| Compound | Symmetry | System | Method | Remark | Result |
|---|---|---|---|---|---|
| NbW$_{3}$ (010) surface | Cmmm | d$_{slab}$ = 9.0 Å | DFT (PBEsol) | - | avg. NN distance r$_{NN}$ 2.695 Å; slab thickness d between the centres of the outermost atoms 6.811 Å; separation of the closest pair of atoms 2.661 Å |
| B11 TiCu | - | - | DFT (PBEsol) | - | DOS within ~0.2 eV of E$_{F}$ 0.601 states/eV per atom; avg. Fermi velocity v$_{F}$ 3.942 10⁵ m/s |
| BaAu$_{2}$PbO$_{4}$ (010) surface | C2/m | d$_{slab}$ = 9.5 Å | DFT (r2SCAN) | - | ionization potential (IP) 4.83 eV |
| alpha-germanium monotelluride (11-20) surface | R3m | d$_{slab}$ = 16.9 Å | DFT (r2SCAN) | doubtful: it includes the strain energy of another functional's geometry | surface energy σ 0.30 J/m^2 |